Simulation summary

Within MN15-L, Y5LiIn4 in No. 123 is found to have a density of states within about 0.2 eV of the Fermi level of 0.721 states/eV per atom.
HfZrSbP in No. 187 (at the lattice parameters of HfZrAsP) was studied in rSCAN, where its density of states within about 0.2 eV of the Fermi level equals 0.206 states/eV per atom.
Sc5Pt4Li in P4/mmm (-2.4% biaxial strain in the (001) plane) was studied in vdW-DF2, where its density of states within about 0.2 eV of the Fermi level equals 0.895 states/eV per atom.
Within PBEsol, Mg3Pd4Hg2 in No. 164 is found to have a density of states within about 0.2 eV of the Fermi level of 0.353 states/eV per atom.
Within N12, BaMgAg2Au3 in No. 5 is found to have a density of states within about 0.2 eV of the Fermi level of 0.348 states/eV per atom.
MnAg2Sn in Fm-3m was studied in PBEsol, where its density of states within about 0.2 eV of the Fermi level equals 0.338 states/eV per atom, its mean Fermi velocity equals 7.034 10⁵ m/s, its spin polarisation near the Fermi level equals -36.02 %, its elastic constant C11 equals 90.49 GPa, its elastic constant C12 equals 100.1 GPa and its elastic constant C44 equals 48.86 GPa.
AgNi3Sn3 in No. 8 was studied in HSE06, where its density of states within about 0.2 eV of the Fermi level equals 0.319 states/eV per atom.
TiTa2NiSi4 in No. 25 was studied in HSE06, where its density of states within about 0.2 eV of the Fermi level equals 0.448 states/eV per atom, its shear modulus (Hill average) equals 56.07 GPa, its Young's modulus (Hill average) equals 150.9 GPa, its Poisson's ratio (Hill average) equals 0.345, its longitudinal speed of sound in a polycrystal equals 5.335 km/s and its transverse speed of sound in a polycrystal equals 2.593 km/s.
Within LDA, TiIrCu4 in No. 216 (+2.4% (001) biaxial strain, out-of-plane dimension fixed) is found to have a density of states within about 0.2 eV of the Fermi level of 0.785 states/eV per atom, an energy relative to the unstrained cell of 20.66 meV/atom and a mean in-plane stress, positive in tension of 10.88 GPa.
Within PBEsol, CaSi2 in No. 141 is found to have a density of states within about 0.2 eV of the Fermi level of 0.264 states/eV per atom.
Within r2SCAN, Ta3Nb2Ni in No. 65 (at the lattice parameters of Ta3V2Ni) is found to have a density of states within about 0.2 eV of the Fermi level of 0.759 states/eV per atom.
Within AM05, HfTaNbN3 in P3m1 is found to have a density of states within about 0.2 eV of the Fermi level of 0.410 states/eV per atom.
Within LDA, In2Te in Fmm2 (+3.6% shear strain between [100] and [010]) is found to have a density of states within about 0.2 eV of the Fermi level of 0.366 states/eV per atom, a mean Fermi velocity of 7.756 10⁵ m/s, an energy relative to the unstrained cell of 3.463 meV/atom and a shear stress of 1.045 GPa.
Within HSE06, ZnPbSi4N2 in No. 187 (at the lattice parameters of ZnPbGe4N2) is found to have a density of states within about 0.2 eV of the Fermi level of 0.254 states/eV per atom.
Within r2SCAN+rVV10, CrCoF6 in No. 148 (remark: doubtful: the run may have ended in a false, metastable or unconverged electronic or spin state) is found to have a density of states within about 0.2 eV of the Fermi level of 0.630 states/eV per atom and a spin polarisation near the Fermi level of -100 %.
Within r2SCAN+D3(BJ), 2H-TaS2 in No. 194 (uniaxial [1-100] strain of +2.4%) is found to have a density of states within about 0.2 eV of the Fermi level of 0.774 states/eV per atom, an energy relative to the unstrained cell of 6.502 meV/atom and a uniaxial stress, positive in tension of 4.372 GPa.
Sn4ZnTe5 in I4 was studied in r2SCAN, where its density of states within about 0.2 eV of the Fermi level equals 0.118 states/eV per atom.
Within PBEsol, Ti2V2CN3 in No. 65 (uniaxial [001] strain of +1.2%) is found to have a density of states within about 0.2 eV of the Fermi level of 0.516 states/eV per atom, an energy relative to the unstrained cell of 1.620 meV/atom and a uniaxial stress, positive in tension of 5.577 GPa.
Within HSE06, Hf2ZrVMn2Si4 in No. 8 (uniaxial [010] strain of +2.4%, laterally clamped) is found to have a density of states within about 0.2 eV of the Fermi level of 0.363 states/eV per atom, an energy relative to the unstrained cell of 7.727 meV/atom and a uniaxial stress, positive in tension of 6.489 GPa.
Within r2SCAN+rVV10, W2Ru3Ni in No. 8 is found to have a density of states within about 0.2 eV of the Fermi level of 0.996 states/eV per atom.
Within v2-sregTM, MgLa4Ag2Zn in No. 166 (uniaxial [0001] strain of +1%) is found to have a density of states within about 0.2 eV of the Fermi level of 1.185 states/eV per atom.
Within mBEEF, Pd3Au4 in No. 71 is found to have a density of states within about 0.2 eV of the Fermi level of 0.457 states/eV per atom.
Within LDA, CaCuOS in No. 186 is found to have a density of states within about 0.2 eV of the Fermi level of 0.730 states/eV per atom.
Pd2Ni2Al in No. 139 was studied in SCAN+rVV10, where its density of states within about 0.2 eV of the Fermi level equals 0.625 states/eV per atom, its spin polarisation near the Fermi level equals -51.48 % and its largest spin moment on one atom equals 0.706 μB.
Within vdW-DF3-opt2, TiNb3CN3 in P3m1 (-3.6% uniaxial strain along [11-20], other dimensions held) is found to have a density of states within about 0.2 eV of the Fermi level of 0.405 states/eV per atom.
Within vdW-DF-cx, Nb6V in R-3 is found to have a density of states within about 0.2 eV of the Fermi level of 1.508 states/eV per atom.
Within BEEF-vdW, NiCu2Sn4 in No. 12 is found to have a density of states within about 0.2 eV of the Fermi level of 0.353 states/eV per atom.
Within revTPSS, ZrTi2VC4 in No. 12 ((001) plane strained biaxially by -3.6%) (remark: doubtful: the average over energy may be far from the value at the Fermi level itself, and can even change the other way) is found to have a density of states within about 0.2 eV of the Fermi level of 0.283 states/eV per atom.
Within HSE06, PbSi2C2 in R3m is found to have a density of states within about 0.2 eV of the Fermi level of 0.130 states/eV per atom.
Within r2SCAN+SOC, TaWMo4CuIr in Pmm2 (+1% biaxial strain in the (010) plane) (remark: doubtful: the average over energy may be far from the value at the Fermi level itself, and can even change the other way) is found to have a density of states within about 0.2 eV of the Fermi level of 1.035 states/eV per atom.
Within PBEsol, cubic BaNbO3 ((111) plane strained biaxially by +0.5%) is found to have a density of states within about 0.2 eV of the Fermi level of 0.248 states/eV per atom, an energy relative to the unstrained cell of 0.575 meV/atom and a mean in-plane stress, positive in tension of 1.501 GPa.
Au2Ag2Sn3 in Amm2 (on the lattice of Ni2Ag2Sn3) was studied in PBEsol, where its density of states within about 0.2 eV of the Fermi level equals 0.332 states/eV per atom.